Simulation summary

We ran HSE06 on a substitutional niobium impurity (Nb_Ge) in Ge-I (at the measured lattice, charge -1, spin 1, about Td symmetry, nucleus: Nb with 4 Ge at 2.53 Å, part of the defect and with the most spin) (remark: transition-metal guests' couplings missed their lab check; much of the isotropic part may be the PAW potential's error; the PAW potential put a test molecule's isotropic part far off; the orbital term is left out, and may be large) and found that its ⁹³Nb HFC principal value (smallest in magnitude) is -48.6 MHz, its intermediate-magnitude principal value of the ⁹³Nb hyperfine tensor is -48.6 MHz, its largest-magnitude ⁹³Nb A-tensor eigenvalue is -48.6 MHz and its core-polarisation contribution to A_iso(⁹³Nb) is -32.1 MHz.